{"compound": "otherwise H-terminated Si(110)", "system": "those unreacted Si-H bonds that were held in place (9 per cell) around the step Si2H6(g) → Si2H5* + H* (at two bonded surface atoms (bare Si and bare Ge)), 1.3 nm² supercell", "method": "finite-field PBEsol", "remark": "not checked against measurements; the product may have lower forms; each bond is taken as a local mode", "summed infrared intensity of their stretches (after the step, field normal to the surface) [km/mol]": 53}
{"compound": "a-SiO2 (4.1 OH/nm²)", "system": "those unreacted O-H bonds that were held in place (5 per cell) around the step O-H* + SiMe3(OEt) → O-SiMe3* + EtOH, 1.5 nm² supercell", "method": "finite-field PBEsol", "remark": "not checked against measurements; one small patch, and a learned potential made the glass; each bond is taken as a local mode", "summed infrared intensity of their stretches (before the step, field normal to the surface) [km/mol]": 92}
{"compound": "bixbyite Y2O3(111) hydroxylated to 3.1 bridging OH groups per nm²", "system": "those unreacted O-H bonds that were held in place (4 per cell) around the step O-H* + MoO2Cl2 → O-MoO2Cl* + HCl, 1.9 nm² supercell", "method": "finite-field PBEsol", "remark": "not checked against measurements; each bond is taken as a local mode", "summed infrared intensity of their stretches (before the step, field normal to the surface) [km/mol]": 44}
{"compound": "β-Si3N4(0001) with 6.0 NH2 and 6.0 NH per nm²", "system": "those unreacted N-H bonds that were held in place (11 per cell) around the step N-H* + MoCl5 → N-MoCl4* + HCl, 1.5 nm² cell", "method": "finite-field PBEsol", "remark": "not checked against measurements; other bonds also changed, which the equation doesn't show; the product may have lower forms; each bond is taken as a local mode", "summed infrared intensity of their stretches (after the step, field normal to the surface) [km/mol]": 125}